DFT results

formula & space group & case & functional & remark & result \\
\hline
Sn2Co & I4/mcm & - & PBE & - & density of electronic states g(E) within roughly 0.2 eV on either side of the Fermi level 0.491 states/eV per atom \\
fluorite-type PtAl2 & Fm-3m & +2% biaxial strain in the (001) plane, other dimensions held & PBEsol & - & density of electronic states g(E) within roughly 0.2 eV on either side of the Fermi level 0.406 states/eV per atom; average Fermi velocity 9.704 10⁵ m/s; strain energy per atom 12.25 meV/atom; average in-plane stress (tensile positive) 5.449 GPa \\
InSbTe3 & P-1 & - & PBE+D3(BJ) & - & density of electronic states g(E) within roughly 0.2 eV on either side of the Fermi level 0.283 states/eV per atom \\
La2BiAlO6 & P4/mmm & - & r2SCAN & doubtful & density of electronic states g(E) within roughly 0.2 eV on either side of the Fermi level 0.296 states/eV per atom \\
diantimony tritelluride & C2/c & at p = 2 GPa & PBE+D3(BJ) & doubtful & density of electronic states g(E) within roughly 0.2 eV on either side of the Fermi level 0.388 states/eV per atom; enthalpy with the R-3m phase taken as zero 84.13 meV/atom \\
TaNbN2 & P-6m2 & (0001)-plane biaxial strain: +3% & rev-vdW-DF2 & - & density of electronic states g(E) within roughly 0.2 eV on either side of the Fermi level 0.224 states/eV per atom; average Fermi velocity 4.878 10⁵ m/s \\
Cu & Fm-3m & - & PBE & - & density of electronic states g(E) within roughly 0.2 eV on either side of the Fermi level 0.300 states/eV per atom; average Fermi velocity 10.87 10⁵ m/s \\
PtPdSi2 & P2_1/m & (001)-plane biaxial strain: -2% & PBE & - & density of electronic states g(E) within roughly 0.2 eV on either side of the Fermi level 0.247 states/eV per atom \\